First-principles data

[r2SCAN+rVV10 with the RPA's correction] RaSbO2Cl (Cmcm, No. 63), neutral missing O atom: vacancy formation energy for the most electronegative species with RPA correction = 4.34 eV